{"compound": "a-HfO2 slab with 6.7 surface OH per nm²", "system": "reaction O-H* + Hf(NMe2)4 → O-Hf(NMe2)3* + HNMe2 (Hf(NMe2)4 = tetrakis(dimethylamido)hafnium) at a full inhibitor layer of butyl(dimethylamino)dimethylsilane (bound by SiMe2(nBu)(NMe2) + H* → SiC6H15* + C2H7N; 2.5 per nm²), less one molecule per cell,, simulation cell cross-section 1.19 nm²", "method": "HSE06-D3(BJ)//r²SCAN+rVV10", "remark": "not checked against measurements; one patch of a glass that a learned potential made", "apparent activation energy relative to the separated reactants [eV]": -0.59, "reaction barrier from the adsorbed state [eV]": 0.06, "increase in TS energy caused by the inhibitor, relative to the uninhibited surface, each at its best site [eV]": 1.47, "energy change of reaction from isolated reactants to adsorbed products [eV]": -1.38, "E(separated products) − E(separated reactants) [eV]": -1.29}